[DFT-r2SCAN] extra oxygen atom in an interstitial position near the SiO2/SiC(11-20) boundary (4H polytype), 1.0 Å past interface 2 into the amorphous SiO2, for q = +2 bound to 2 Si, for q = -2 bound to 2 Si, E_F at the 4H-SiC valence-band edge, reference O2 molecules (remark: one site in one model; its rebonding leaves an atom further out short of a bond; not checked against measurements): formation energy (charge -1) = 1.56 eV, formation energy (charge -2) = 3.02 eV